First-principles data

CuAl2 intermetallic (I4/mcm, tetragonal), P trapped at a vacancy of Cu, P coordination: 2 Cu + 8 Al
functional: PBEsol on rescaled r2SCAN geometries
remark: not checked against measurements
binding energy Eb between the vacancy and the P interstitial (zero-point vibrations omitted, positive if binding is favourable): 1.49 eV
P–vacancy binding energy (relative to interstitial P, positive for attraction, with r2SCAN ZPE correction): 1.51 eV

Ir (Fm-3m, cubic), P trapped at a vacancy, phosphorus with 12 Ir in its first coordination shell
functional: DFT-r2SCAN
remark: not checked against measurements; the small cell strains the interstitial, raising its energy
binding energy Eb between the vacancy and the P interstitial (zero-point vibrations omitted, positive if binding is favourable): 3.65 eV
Eb of interstitial P to the vacancy (with ZPE, Eb > 0 for attraction): 3.72 eV